First-principles data

compound, space group, system, functional, remark, result
SiCl4 adsorbed on Si-terminated C54-TiSi2(111) precovered with 3.7 N(CH3)2 per nm², -, 1.36 nm² cell, rev-vdW-DF2, -, "r_max(Cl–Si), adsorbate-internal bonds 2.04 Å"
a-InGaZnO (In:Ga:Zn = 5:1:3), -, "O atom (bonded to 2 In and 2 Zn; 3.54 Å from the defect) at an O vacancy holding two H (charge +2; as one H on metal and a hydroxyl; the missing O was bonded to 2 In, 1 Ga and 1 Zn; nearest metals In at 2.2 Å, Zn at 2.2 Å, In at 2.3 Å, Ga at 2.3 Å and In at 3.4 Å)", LAK on r2SCAN geometries, such values missed their lab check; a learned potential made the glass, ¹⁷O NMR quadrupolar coupling parameter C_Q -2.52 MHz
tetragonal rutile SnO2, -, "vanadium dopant on a Sn site, most stable configuration of each charge state", DD-r2SCAN, not checked against measurements, (0/−1) CTL above the VBM 3.17 eV; pressure derivative of the (0/-1) level position above the valence-band maximum 30 meV/GPa; pressure coefficient of the energy separation from the (0/-1) level up to the CBM 24 meV/GPa
"slab model of the orthorhombic Pca21 Hf0.5Zr0.5O2 (100) surface (free-standing, 6 cation layers)", -, "polar axis c, Hf and Zr in alternate planes, 1×2 cell, bare, doped with 1 Ce for Hf per 51 Å² cell, dopants in the middle layers", r2SCAN+rVV10, not checked against measurements, mean effective coordination number (ECoN) of Ce 6.7; mean Ce bond distance 2.261 Å; ⟨q_Bader⟩ of Ce 2.39 e; bond-vector change averaged over bonds far from the dopants 0.02 Å
"Si3N4(0001) (β phase, NH2: 6.0 nm⁻², NH: 6.0 nm⁻²)", -, "Zr atom (in C9H24N3Zr; bonded to 3 N, and to 2 N of the surface) of the adsorbed product of the step N-H* + Zr(NEtMe)4 → N-Zr(NEtMe)3* + HNEtMe, at a coverage of 0.67/nm²", HSE06 ΔSCF on r2SCAN+rVV10 geometries, not checked against measurements; the product may have lower forms; less sure for a transition metal in a compound, core-level Zr 3d5/2 binding-energy shift (relative to Zr bonded to 4 N in gaseous Zr(NEtMe)4) -0.86 eV
o-HfO2, "Pca21, no. 29", "Al dopant on a Hf site adjacent to an Al dopant on a Hf site, charge -1, spin 1/2, about C1 symmetry, nucleus: Al with 5 O at 1.87 to 2.18 Å, part of the defect, 2.73 Å from the atom with the most spin", DFT-HSE06, this charge is never the stable one; the electron may be partly the host's own, ²⁷Al quadrupolar coupling constant 6.52 MHz; quadrupolar asymmetry parameter η_Q 0.25; spin-up minus spin-down electron count in the atom's Voronoi cell -0.001 electrons; site-projected net spin of s character (PAW sphere) -0.001 electrons; integrated p spin density inside the atomic PAW sphere -0.001 electrons
amorphous In-Ga-Zn oxide (In:Ga:Zn = 2:3:1), -, hydroxyl's O at interstitial H (charge +1), r2SCAN with half a core hole, such values missed their lab check; a learned potential made the glass; some sites aren't minima in HSE06; some sites include a lasting rearrangement of the glass, "mean change in the first moment of the O K-edge absorption spectrum of each atom on introducing the defect, over the 6 O atoms bonded to 3 In 1.45 eV; average shift in the center of gravity of the O K-edge absorption relative to the same atom without the defect (9 sites with 1 In and 1 Ga nearest neighbors) 1.36 eV; average shift in the center of gravity of the O K-edge absorption relative to the same atom without the defect (3 sites with 1 In and 2 Ga nearest neighbors) 1.54 eV; per-atom defect-induced shift of the O K-edge centroid, averaged over the 4 O sites coordinated by 1 In, 1 Ga and 1 Zn 1.22 eV"
"In2SeTe2 monolayer, α-In2Se3 structure, tellurium-indium-selenium-indium-tellurium from the bottom", -, coherent polarization reversal at fixed lattice, HSE06 on r2SCAN+rVV10 geometries, not checked against measurements; not at this method's own saddle, polarization reversal barrier 111.08 meV per 5-atom cell
individual Y atom on the (111) surface of Al, -, -, transition-state theory on PBEsol with r2SCAN+rVV10's prefactor, the same calculation in r2SCAN+rVV10 missed its lab check on barriers, hopping rate per path in the easiest direction at 25 °C 4.4e+09 s⁻¹; hopping rate per path in the easiest direction at 100 °C 1.4e+10 s⁻¹; hopping rate per path in the easiest direction at 250 °C 5.6e+10 s⁻¹
bare Ga2O3(010) in its β phase, -, "ordered monolayer of the phosphonic acid C4H11O3P (R-PO(OH)2 → RPO3H* + H*, R = butyl, H* on a surface anion), 4.37 molecules/nm², 3 per cell", r2SCAN+rVV10 on rev-vdW-DF2 geometries, "this kind of calculation missed its lab check; such changes were mostly too negative; protons moved, so the layer isn't quite the equation's product", coating-induced work function change Δφ from the vacuum level shift under flat-band conditions -1.14 eV
P21/c-phase ZrO2 with 3.12% of the cation sites taken by Sc and 1.56% of the anion sites taken by H, -, "zero pressure, one Zr31ScO63H SQS", DFT-r2SCAN, -, "ε_r^S (static, mean) 19.8; lowest eigenvalue of the clamped static dielectric tensor 16.5; intermediate principal value of the clamped static dielectric tensor 20.7; largest principal static relative permittivity ε^S 22.2"
"wz-CdSe (P6_3mc) with Al substituting on 6.25% of the Cd sites, 1.1×10²¹ cm⁻³", -, "periodic impurity array (q = 0), undoped r2SCAN+rVV10 latt. params., w/o SOC", HSE06 on r2SCAN geometries, not checked against measurements, "Fermi-surface band velocity as a fraction of the undoped band's, corrected for folding by the dopant superlattice 1.02; unfolded-band spectral weight at k_F 94 %; Al-derived fraction of the band at the Fermi level E_F 4.0 %; fraction of the band on the replaced host atom prior to doping, at the Fermi surface 2.8 %"
the gas-phase protolysis Nb(N(CH3)2)5 + HCOOH → Nb(N(CH3)2)4(HCOO) + HN(CH3)2, -, -, PW6B95-D3(BJ)//ωB97X-D3(BJ), the same calculation in ωB97M-V missed its lab check on transition metals' reaction enthalpies, H(products) − H(reactants) at 298 K -94.4 kJ/mol
TaC, Fm-3m, "P trapped at a vacancy of Ta, P next to 3 C, including the vacancy's formation, P taken from PH3 with release of H2, removed Ta referred to the pure element", PBEsol on rescaled r2SCAN geometries, not checked against measurements, solution energy without ZPE correction 4.34 eV; ZPE-corrected solution energy (ZPE from r2SCAN) 4.16 eV
gaseous ZnEt2(OMe2), -, name: (dimethyl ether)diethylzinc, G0W0@ωB97X-D3(BJ)//ωB97X-D3(BJ), not checked against measurements, "negative of the energy of occupied level 20 relative to vacuum, counted from the highest, degenerate levels grouped 21.8 eV; negative of the energy of occupied level 21 relative to vacuum, counted from the highest, degenerate levels grouped 23.2 eV; negative of the energy of occupied level 22 relative to vacuum, counted from the highest, degenerate levels grouped 24.1 eV; negative of the energy of occupied level 23 relative to vacuum, counted from the highest, degenerate levels grouped 32.6 eV"
aqueous ligand substitution [Sb(OH)6]⁻ + C2H4O2 → [Sb(C2H3O2)(OH)5]⁻ + H2O, -, "ligand, in any protonation state: acetate", PBE0-D3(BJ)/SMD//B3LYP-D4 with no outer waters, "not checked against measurements, and ωB97M-V/SMD's mean absolute error on binding constants is 9.3 log units", logarithmic equilibrium constant log K at 25 °C 1.0